DFT results

Task: estimate the DFT (PBEsol) result for HfTlAlBi2 (space group No. 115).
Answer: DOS within ~0.2 eV of E_F 0.684 states/eV per atom

Q: What does r2SCAN meta-GGA give for TiNiCu (space group No. 107) (+2% uniaxial strain parallel to [110])?
A: The DOS within ~0.2 eV of E_F is 0.405 states/eV per atom and the Fermi-surface average of v_F is 3.998 10⁵ m/s.

Q: What does DFT (PBE) give for Fe3Sb (space group Pm-3m) (remark: doubtful)?
A: The DOS within ~0.2 eV of E_F is 0.712 states/eV per atom and the Fermi-surface average of v_F is 3.780 10⁵ m/s.

Q: What does DFT (PBEsol) give for PtNi3SiGe3 (space group No. 6) ((001) biaxial strain, ε = -1.6%)?
A: The DOS within ~0.2 eV of E_F is 0.343 states/eV per atom, the elastic strain energy is 6.019 meV per atom and the mean in-plane stress (negative in compression) is -4.314 GPa.